crystal & functional & result \\
\hline
zirconium trialuminide (001) [I4/mmm]/zinc sulfide (110) [F-43m] & r²SCAN+rVV10 & shortest interatomic distance across the interface 2.53 Å; dipole potential step across the interface -0.344 eV \\
dicobalt boride (101) [I4/mcm]/gallium phosphide (110) [F-43m] & r²SCAN+rVV10 & shortest interatomic distance across the interface 2.11 Å; dipole potential step across the interface -0.167 eV \\
PtCoO2(0001) [R-3m]/lanthanum aluminate (0001) [R-3c] & r²SCAN+rVV10 & shortest interatomic distance across the interface 2.01 Å; dipole potential step across the interface 1.17 eV \\
yttrium hexaboride (110) [Pm-3m]/bismuth orthosilicate (110) [I-43d] & r²SCAN+rVV10 & shortest interatomic distance across the interface 1.54 Å; dipole potential step across the interface -0.853 eV \\
iridium monosilicide (010) [Pnma]/zirconium triselenide (001) [P2_1/m] & r²SCAN+rVV10 & shortest interatomic distance across the interface 2.36 Å; dipole potential step across the interface 0.175 eV \\
P-6m2 MoC(10-10) on P-3m1 La2O3(01-11), fit 3 & r²SCAN+rVV10 & shortest interatomic distance across the interface 1.35 Å; dipole potential step across the interface 1.94 eV \\
Pnnm CuSe2(010) on P63/mmc MoS2(0001) & r²SCAN+rVV10 & shortest interatomic distance across the interface 3.22 Å; dipole potential step across the interface -0.153 eV \\
LaCu2(10-11) [P6/mmm]/tin selenide (010) [Cmcm] & r²SCAN+rVV10 & shortest interatomic distance across the interface 2.45 Å; dipole potential step across the interface -0.586 eV \\
niobium nitride (10-10) [P-6m2]/barium metasilicate (001) [P2_12_12_1] & r²SCAN+rVV10 & shortest interatomic distance across the interface 1.98 Å; dipole potential step across the interface 2.63 eV \\
platinum(100) [Fm-3m]/NaInS2(10-14) [R-3m] & r²SCAN+rVV10 & shortest interatomic distance across the interface 2.31 Å; dipole potential step across the interface 2.07 eV \\
aluminum(111) [Fm-3m]/La2Pd2O5(110) [P4_2/m] & r²SCAN+rVV10 & shortest interatomic distance across the interface 1.80 Å; dipole potential step across the interface 1.24 eV \\
CaCd2P2(10-11) [P-3m1]/silicon(111) [Fd-3m], lattice match 3 & r²SCAN+rVV10 & shortest interatomic distance across the interface 2.34 Å \\
SrPd5(10-10) [P6/mmm]/lanthanum oxide (0001) [P-3m1] & r²SCAN+rVV10 & shortest interatomic distance across the interface 2.10 Å; dipole potential step across the interface 1.30 eV \\
Fm-3m NiSi2(110) on Pn-3m Ag2O(110) & r²SCAN+rVV10 & shortest interatomic distance across the interface 1.62 Å; dipole potential step across the interface 0.0368 eV \\
ruthenium aluminide (100) [Pm-3m]/lead chloride (100) [Pnma] & r²SCAN+rVV10 & shortest interatomic distance across the interface 2.36 Å; dipole potential step across the interface -1.95 eV \\
Mo5Ge3(110) [I4/mcm]/strontium hydride (100) [Pnma] & r²SCAN+rVV10 & shortest interatomic distance across the interface 1.83 Å; dipole potential step across the interface 1.27 eV \\
Nb3Te4(10-10) [P6_3/m]/gadolinium aluminate (001) [Pnma] & r²SCAN+rVV10 & shortest interatomic distance across the interface 1.97 Å; dipole potential step across the interface -0.140 eV \\
iron platinum (001) [P4/mmm]/calcium hydride iodide (001) [P4/nmm] & r²SCAN+rVV10 & shortest interatomic distance across the interface 2.89 Å; dipole potential step across the interface 1.14 eV \\
vanadium aluminum carbide (0001) [P6_3/mmc]/tungsten diselenide (0001) [P6_3/mmc] & r²SCAN+rVV10 & shortest interatomic distance across the interface 2.43 Å; dipole potential step across the interface 0.733 eV \\
tungsten(100) [Im-3m]/Bi12GeO20(100) [I23] & r²SCAN+rVV10 & shortest interatomic distance across the interface 1.82 Å \\
sodium tetrafluoroaluminate (010) [Cmcm]/silica(10-10) [P3_221] & r²SCAN+rVV10 & shortest interatomic distance across the interface 1.71 Å; dipole potential step across the interface -3.44 eV \\
Hf5Te4(100) [I4/m]/calcium fluoride (110) [Fm-3m] & r²SCAN+rVV10 & shortest interatomic distance across the interface 2.15 Å; dipole potential step across the interface 2.22 eV \\
palladium monosilicide (101) [Pnma]/KErS2(0001) [R-3m] & r²SCAN+rVV10 & shortest interatomic distance across the interface 3.47 Å; dipole potential step across the interface 2.82 eV \\
NbIr3(110) [Pm-3m]/boron nitride (0001) [P6_3/mmc] & r²SCAN+rVV10 & shortest interatomic distance across the interface 2.32 Å; dipole potential step across the interface 1.25 eV \\